Computed values

the gas-phase reaction Bi(NHtBu)3 → Bi(NH2)(NHtBu)2 + Me2C=CH2 by transition-state theory on ωB97M(2)//PBE0-D3(BJ) (remark: not checked against measurements) → log10 of the first-order rate coefficient at the high-pressure limit, in s⁻¹, at 200 °C -16.5, log10 of the first-order rate coefficient at the high-pressure limit, in s⁻¹, at 300 °C -11.2, log10 of the first-order rate coefficient at the high-pressure limit, in s⁻¹, at 400 °C -7.4